When BiBO3 (R-3c) is calculated with r²SCAN, the shear modulus of elasticity is 46 GPa and the modulus of elasticity is 123 GPa.

We ran r²SCAN on RhHfTe (P4/nmm) and found that its volume per atom is 21 A^3/atom.

We ran r²SCAN on Tc3Ge (P6_3/mmc) (remark: the magnetic order is undecided) and found that its net spin moment is 0.0 μB per atom.

When Ta5Nb2Te (Pmmm) is calculated with r²SCAN, the crystal density is 13.71 g/cm3, the decomposition energy ΔE_d (compound minus competing phases) is 59 meV atom⁻¹, the cohesive energy is 6.94 eV atom⁻¹ and the DOS(E_F) is 0.73 per eV per atom.

When SiN (Cmc2_1) is calculated with HSE06, the calculated minimum direct energy gap is 3.29 eV and the crystal density is 2.78 g/cm3. As measured, SiN (phase not stated) has a density of 3.17 g/cm³ (silicocyanogen, (Si2N2)x).

We ran r²SCAN+rVV10 on SbO(SO4)F (P2_1/c) and found that its electron effective mass m* is 0.48 mₑ.

When Na3Sr2Ca2In3O10 (C2/m) is calculated with r²SCAN, the volume per atom is 14 A^3/atom.

We ran r²SCAN+rVV10 on Rb3HTe (Pm-3m) and found that its B_0 is 16 GPa.

We ran r²SCAN on the (101) surface plane of Sm4RhSn4 (Pnma) and found that its E_vac − E_F is 3.8 eV.

When Ca2NiV2O9 (P2_1/m) is calculated with r²SCAN+U, the decomposition energy ΔE_d (compound minus competing phases) is 89 meV atom⁻¹.

We ran r²SCAN on Y8Zr4Co5Al (Immm) and found that its volume per atom is 23 A^3/atom.

We ran r²SCAN on Ta3Au2C2 (P-3m1) and found that its ΔE_f is -0.5 eV atom⁻¹.

When Ca3TeO6 (R-3) is calculated with HSE06, the calculated minimum direct energy gap is 5.26 eV.

When Sc2TeO6 (P321) is calculated with G₀W₀@r²SCAN (with r²SCAN's spin-orbit coupling added), the calculated direct QP gap (G₀W₀+SOC) is 5.87 eV and the calculated difference between the direct and fundamental band gaps (G0W0+SOC) is 0.13 eV.

We ran r²SCAN+U+rVV10 on Y2CuO4 (Cmce) and found that its volume per atom is 12 A^3/atom.

We ran r²SCAN on the (110) surface of Os3Ga2Ge3 (P-4n2) (remark: may be polar) and found that its surface energy is 2.0 J m⁻².

When the (01-12) surface of BaZnS2 (P3121) is calculated with r²SCAN, the valence band maximum below the vacuum level is 5.4 eV.

We ran r²SCAN on KVO2(OH)2 (Fdd2) and found that its self-trapping energy E_ST for electrons is 1.40 eV, its depth of the electron polaron state below the conduction band minimum is 3.50 eV and its E_CBM − E_level for an electron self-trapped on vanadium is 3.50 eV.

When Mn2Co8Ru10B (R-3m) is calculated with r²SCAN, the net spin moment is 0.0 μB per atom.

When K2(NO2)(NO3) (Pmn2_1) is calculated with r²SCAN, the B_0 is 19 GPa.

We ran the study of a defect (r²SCAN, against HSE06's band edges) on the F_i defect in Sc2GaAlO6 (P2_1/c) and found that its E_form (mid-gap Fermi level, growth conditions favoring the defect) is 3.85 eV and its fluorine interstitial defect formation energy relative to the pure element, with the Fermi level at midgap is 0.71 eV.

We ran r²SCAN+U on the Va_Ti^0 defect in Lu3TiO6 (Ia-3) and found that its total magnetic moment difference (cell with one vacancy minus perfect cell) is -4 μ_B.

When Ca2Sb (I4/mmm) is calculated with r²SCAN+rVV10, the calculated E_gap is 0.1 eV.

When CuF3 (R-3c) is calculated with r²SCAN, the B_0 is 49 GPa.

When LiMgCr3VO8 (R3m) is calculated with r²SCAN+U, the volume per atom is 10 A^3/atom.

We ran r²SCAN on Cu2CdO4 (I4_1/a) and found that its r2SCAN-calculated ε_inf is 9.68.

When BiSbTe (Pnma) is calculated with r²SCAN+rVV10, the shear modulus of elasticity is 18 GPa and the modulus of elasticity is 45 GPa.

We ran r²SCAN on LuScC (C2/m) and found that its B_0 is 80 GPa.

We ran RPBE on the (010) surface plane of Nb18N19 (C2) and found that its CO adsorption energy (RPBE) is -1.63 eV.

We ran HSEsol on Ag15Cd8Ge8BCSe31 (P1) and found that its net spin moment is 0.0 μB per atom.

We ran r²SCAN on Ta6Ni8Be15 (Fm-3m) and found that its volume per atom is 10 A^3/atom.

We ran r²SCAN on Ta3NbNi2 (Cmmm) and found that its average vacancy-set energy is 2.78 eV.